We ran LDA on Co1 Si1 (F-43m) and found that its density of states within about 0.2 eV of the Fermi level is 0.492 states/eV per atom.
We ran GGA-PBE on Mo1 Nb2 W1 (Pmm2) (at a pressure of 4 GPa) and found that its density of states within about 0.2 eV of the Fermi level is 0.604 states/eV per atom.
We ran WC on Co9 Fe1 (P-6m2) (at a pressure of 6 GPa) and found that its density of states within about 0.2 eV of the Fermi level is 0.977 states/eV per atom, its spin polarisation near the Fermi level is -49.11 % and its largest spin moment on one atom is 2.103 μB.
We ran GGA-PBEsol on Bi1 Te4 V1 (Cmmm) (at a pressure of 0.5 GPa) and found that its density of states within about 0.2 eV of the Fermi level is 0.926 states/eV per atom, its spin polarisation near the Fermi level is 34.50 % and its largest spin moment on one atom is 1.366 μB.
We ran LDA on Pd1 S2 (P-3m1) (at a pressure of 3 GPa) and found that its density of states within about 0.2 eV of the Fermi level is 0.346 states/eV per atom.
When Hg1 Pb2 Se3 (Immm) is calculated with GGA-PBE (remark: doubtful), the density of states within about 0.2 eV of the Fermi level is 0.105 states/eV per atom.
When D022 TiAl3 (I4/mmm) is calculated with LDA, the density of states within about 0.2 eV of the Fermi level is 0.445 states/eV per atom and the mean Fermi velocity is 4.508 10⁵ m/s.
We ran r²SCAN on Se1 Te1 Ti1 (P3m1) and found that its density of states within about 0.2 eV of the Fermi level is 0.355 states/eV per atom.
When Nb4WC5 (R-3m) is calculated with GGA-PBEsol, the density of states within about 0.2 eV of the Fermi level is 0.433 states/eV per atom.
We ran GGA-PBE on Al2 Cu1 (P-3m1) and found that its density of states within about 0.2 eV of the Fermi level is 0.248 states/eV per atom.
When AuBiAsBr (R3m) (-1.6% uniaxial strain along [1-100]) is calculated with LDA, the density of states within about 0.2 eV of the Fermi level is 0.128 states/eV per atom.
When As1 Ni2 Sb1 (P-6m2) (at a pressure of 4 GPa) is calculated with r2SCAN+SOC, the density of states within about 0.2 eV of the Fermi level is 0.417 states/eV per atom and the mean Fermi velocity is 6.429 10⁵ m/s.